First-principles data

When BiGaTeO6 (P312) is calculated with DFT-r2SCAN, the rms displacement at 298 K (Bi, c) is 0.076 Å, the rms displacement at 298 K (Bi, perpendicular to c) is 0.080 Å, the rms displacement at 298 K (Ga, c) is 0.081 Å, the rms displacement at 298 K (Ga, perpendicular to c) is 0.064 Å, the rms displacement at 298 K (Te, c) is 0.066 Å and the rms displacement at 298 K (Te, perpendicular to c) is 0.057 Å.